| Compound | Symmetry | Method | Enthalpy of formation [eV per atom] |
|---|---|---|---|
| Cs2PtF4Cl2 | I4/mmm, No. 139 | DFT-PBEsol | -1.89 |